Crystal & Symmetry & Theory & Result & observed \\
\hline
AuSbS3 & P21/m & r2SCAN+rVV10 & crystal density 5.74 g/cc; E$_{hull}$ (compound itself excluded from the hull) 84 meV per atom; E$_{coh}$ 3.28 eV/atom & - \\
Ti$_{4}$VO$_{5}$ & #12 & r²SCAN & crystal density 5.04 g/cc; E$_{hull}$ (compound itself excluded from the hull) 33 meV per atom; E$_{coh}$ 6.44 eV/atom; DOS(E$_{F}$) 0.20 per eV per atom & - \\
BaLa$_{3}$O$_{3}$ & #129 & r²SCAN & crystal density 5.84 g/cc; E$_{hull}$ (compound itself excluded from the hull) 41 meV per atom; E$_{coh}$ 5.78 eV/atom; DOS(E$_{F}$) 0.55 per eV per atom & - \\
Co$_{5}$Pd$_{3}$ & #123 & r²SCAN & crystal density 10.17 g/cc; E$_{hull}$ (compound itself excluded from the hull) 64 meV per atom; E$_{coh}$ 4.44 eV/atom; DOS(E$_{F}$) 0.76 per eV per atom & - \\
MoNiP & #189 & r²SCAN & crystal density 8.47 g/cc; E$_{hull}$ (compound itself excluded from the hull) -43 meV per atom; E$_{coh}$ 5.14 eV/atom; DOS(E$_{F}$) 0.79 per eV per atom & density = 8.26 g/cm³ (ordered Fe2P (C22) type, measured density) \\
BaSr$_{3}$Pt$_{5}$ & #36 & r²SCAN & crystal density 9.93 g/cc; E$_{hull}$ (compound itself excluded from the hull) 37 meV per atom; E$_{coh}$ 4.87 eV/atom; DOS(E$_{F}$) 0.34 per eV per atom & - \\
CaTi$_{5}$Ag & #160 & r²SCAN & crystal density 4.68 g/cc; E$_{hull}$ (compound itself excluded from the hull) 280 meV per atom; E$_{coh}$ 3.86 eV/atom; DOS(E$_{F}$) 0.65 per eV per atom & - \\
TbPtIn & #189 & r²SCAN & crystal density 11.96 g/cc; E$_{hull}$ (compound itself excluded from the hull) -70 meV per atom; DOS(E$_{F}$) 0.81 per eV per atom & - \\
MgAuScSiS$_{4}$ & #58 & r2SCAN+rVV10 & crystal density 3.46 g/cc; E$_{hull}$ (compound itself excluded from the hull) 263 meV per atom; E$_{coh}$ 4.46 eV/atom & - \\
Ga$_{2}$SbAs$_{3}$ & #156 & r2SCAN+rVV10 & crystal density 5.71 g/cc; E$_{hull}$ (compound itself excluded from the hull) 35 meV per atom; E$_{coh}$ 3.27 eV/atom; DOS(E$_{F}$) 0.14 per eV per atom & - \\
Y$_{3}$Rh$_{2}$Ge & #63 & r²SCAN & crystal density 6.89 g/cc; E$_{hull}$ (compound itself excluded from the hull) 67 meV per atom; E$_{coh}$ 5.39 eV/atom; DOS(E$_{F}$) 0.71 per eV per atom & - \\
RuSiO$_{4}$ & #5 & r²SCAN & crystal density 4.64 g/cc; E$_{hull}$ (compound itself excluded from the hull) 64 meV per atom; E$_{coh}$ 5.76 eV/atom; DOS(E$_{F}$) 0.19 per eV per atom & - \\